Q: What does transition-state theory on optB88-vdW//r2SCAN+rVV10 give for the reaction [C6H5N]H* + HfCl4 → [C6H5N]HfCl3* + HCl at a full inhibitor layer of aniline (bound by aniline → C6H6N* + ½ H2; 2.7 per nm²), less one molecule per cell, on clean W(110) (1.48 nm² surface unit cell, gas-phase pressure of 10 Pa) (remark: not checked against measurements; from a constrained structure, not a true saddle; with estimated vibrations)?
A: The log10 of the net rate per site in s⁻¹, ignoring competing reactions (150 °C) is -0.7, the log10 of the net rate per site in s⁻¹, ignoring competing reactions (250 °C) is 2.0 and the log10 of the net rate per site in s⁻¹, ignoring competing reactions (350 °C) is 3.6.

Q: What does transition-state theory on optB88-vdW//r2SCAN+rVV10 give for the reaction F* + Hf(MeCp)2Me(OMe) → OMe* + Hf(MeCp)2MeF (Hf(MeCp)2Me(OMe) = methoxo(methyl)bis(methylcyclopentadienyl)hafnium) on amorphous SiO2 with 4.1 F per nm² (1.45 nm² cell, gas at 10 Pa) (remark: r2SCAN+rVV10 missed its lab check on sticking probabilities; a higher saddle may lie on the way; an unconfirmed saddle; from a constrained structure, not a true saddle; one patch of a glass that a learned potential made; the adsorbed molecule has a nearly broken bond; the slab has a lower form)?
A: The log10 of the net rate per site in s⁻¹, ignoring competing reactions (150 °C) is -1.4, the log10 of the net rate per site in s⁻¹, ignoring competing reactions (250 °C) is -2.1, the log10 of the net rate per site in s⁻¹, ignoring competing reactions (350 °C) is -2.5 and the log10 of the net rate per site in s⁻¹, ignoring competing reactions (450 °C) is -2.7.

Q: What does transition-state theory on HSE06-D3(BJ)//r2SCAN+rVV10 give for the reaction Hf(NMe2)4 → HfC8H24N4(H)* (in which the surface's O-H bond parts, with what it took from the surface in brackets; Hf(NMe2)4 = tetrakis(dimethylamido)hafnium) on (001)-oriented monoclinic HfO$_2$ with an aminated surface of 3.8 NH$_2$ bridges and 3.8 OH bridges per nm² (1.06 nm² surface unit cell, gas-phase pressure of 10 Pa) (remark: r2SCAN+rVV10 missed its lab check on sticking probabilities; crowded by its periodic images; the product can fall back, so it assumes a further step that takes 1 s; the slab has a lower form; with estimated vibrations)?
A: The log10 of the net rate per site in s⁻¹, ignoring competing reactions (150 °C) is 4.1, the log10 of the net rate per site in s⁻¹, ignoring competing reactions (250 °C) is 0.2, the log10 of the net rate per site in s⁻¹, ignoring competing reactions (350 °C) is -3.0 and the log10 of the net rate per site in s⁻¹, ignoring competing reactions (450 °C) is -5.2.

Task: estimate the transition-state theory on r2SCAN+rVV10 result for the reaction RuO4 → RuO3* + O* at a full inhibitor layer of butyltrihydroxysilane (bound by Si(nBu)(OH)3 → SiC4H11O3* + ½ H2; 5.1 per nm²) on bare Ru(0001) (1.57 nm² cell, gas at 10 Pa) (remark: not checked against measurements; from a constrained structure, not a true saddle; other bonds change too; the adsorbed precursor is ionized, so this holds only at about one per cell; with estimated vibrations).
Answer: log10 of the net rate per site in s⁻¹, ignoring competing reactions (150 °C) 4.3, log10 of the net rate per site in s⁻¹, ignoring competing reactions (250 °C) 4.3 and log10 of the net rate per site in s⁻¹, ignoring competing reactions (350 °C) 4.2